{"compound": "NdAlBi2", "space_group": "Pm", "method": "r2SCAN+rVV10", "remark": "4f moments left out", "magnetization M [μ_B/atom]": 0.00}
{"compound": "Ba2PI", "space_group": "R-3m", "method": "r²SCAN", "magnetization M [μ_B/atom]": 0.00}
{"compound": "Al2V2S5", "space_group": "R-3m", "method": "r2SCAN+rVV10", "largest local moment [μB]": 2.32, "Js [T]": 0.00, "energy of the lowest non-ferromagnetic order relative to the ferromagnetic state [meV per magnetic atom]": -135}
{"compound": "Cr2Se2S", "space_group": "P-1", "method": "HSE", "theoretical band gap Eg [eV]": 0.68}